compound; symmetry; case; theory; remark; computed gap between filled and empty levels [eV]
Na₂YbCdSb₂; No. 26; Ag substituting for Cd, on 1 of 4 sublattice sites; PBEsol0; 4f levels left out; 0.000